r2SCAN meta-GGA gives the (100) surface of LiCuSe (F-43m) a surface energy σ of 0.4 J/m^2.
r2SCAN meta-GGA predicts that Sc₂H₂S (P6₃/mmc) has a ΔH_f of -1.3 eV per atom.
r2SCAN meta-GGA predicts that the (102) surface of BaLaGaO4 (P212121) has a surface energy σ of 1.0 J/m^2.
r2SCAN meta-GGA gives SrHgO₂ (R-3m) a high-frequency dielectric constant ε_∞ (r2SCAN) of 3.55.
HSE06 hybrid DFT predicts that Li₂Zn₂InGaP₄ (P-4m2) has a ΔH_f of -0.5 eV per atom.
DFT (PBEsol) gives ScZrNb₂N₄ (R-3m) an incompressibility of 286 GPa.
DD-r²SCANH with spin-orbit coupling gives baddeleyite-type HfO₂ an E_g^dir − E_g (DD-r2SCANH) of 0.07 eV.
r2SCAN meta-GGA predicts that KAu₄Ga₆(105) (I4/mmm) has a work function Φ of 3.8 eV.
As measured, HfN (Fm-3m) has a shear modulus of 202 GPa (cubic) and a Young's modulus of 498 GPa (rock salt, orientation average from single-crystal elastic constants). r2SCAN meta-GGA gives rock-salt HfN a shear modulus G of 166 GPa and an E-modulus of 416 GPa.
HSEsol predicts that Ta₂O₃Cl₃ (Ibam) has a volume per atom of 24 Å3/atom.
r2SCAN meta-GGA predicts that LiCuO₂ (C2/m) has a volume per atom of 9 Å3/atom.
r2SCAN meta-GGA predicts that Ti₃Mo₃Si₂ (R32) has a density of 6.82 g cm⁻³, an energy above the lowest-energy combination of other phases of 57 meV/atom, a crystal binding energy relative to isolated atoms of 5.54 eV per atom and a total DOS at the Fermi energy of 0.82 per eV per atom.
r2SCAN meta-GGA gives BeSiP₂ (Pna2₁) a density of 2.46 g cm⁻³, an energy above the lowest-energy combination of other phases of -150 meV/atom and a crystal binding energy relative to isolated atoms of 4.26 eV per atom.
DD-r²SCANH with spin-orbit coupling predicts that ZnAl₂SnN₄ (I-4) has a theoretical VBM–CBM gap of 3.6 eV.
HSE06 hybrid DFT gives ordered Mg₀.₈Cd₀.₂S (R-3m) a theoretical direct band gap of 3.46 eV.
r²SCAN+U predicts that Nd₇Mo₇O₃₀ (R-3) has a ΔH_f of -2.8 eV per atom.